When δ-AuSn (P63/mmc) is calculated with r2SCAN+rVV10, the bulk elastic modulus is 92 GPa.
We ran r2SCAN+rVV10 on a Zr2Al3(331) slab (#43) and found that its surface energy is 2.09 J/m².